Simulation summary

the reaction Rh(CH2CHCHCH2)(Cp)* → Rh(Cp)* + CH2CHCHCH2* on Rh(211) precovered with 1.7 (Cp) per nm² (1.78 nm² of surface per periodic cell) was studied in harmonic transition-state theory on rev-vdW-DF2 (remark: this method missed its lab check on clean surfaces' barriers; the layer rearranges into a higher form than its reference, and a lower one may exist; the search may have missed a lower arrangement of the layer; may be too fast, as any rise to the separated fragments isn't counted), where its lg(k_fwd/s⁻¹) at 200 °C equals 9.7, its lg(k_fwd/s⁻¹) at 300 °C equals 10.3, its lg(k_fwd/s⁻¹) at 400 °C equals 10.7 and its log10 of the reactive sticking coefficient at 300 °C, neglecting site blocking by the layer equals 0.0.

the reaction Ir(EtCp)(cod)* → Ir(EtCp)* + cod* on Ir(211) precovered with 7.7 NH per nm² (1.82 nm² cell, cod: 1,5-cyclooctadiene) was studied in harmonic transition-state theory on RPBE//rev-vdW-DF2 (remark: an adsorbed state may be short-lived; the path may rise further; only an estimate, as no saddle converged; may be too fast, as any rise to the separated fragments isn't counted; the reactant is unbound in this method, so this means little), where its lg(k_fwd/s⁻¹) at 200 °C equals -8.7, its lg(k_fwd/s⁻¹) at 300 °C equals -4.8 and its lg(k_fwd/s⁻¹) at 400 °C equals -2.1.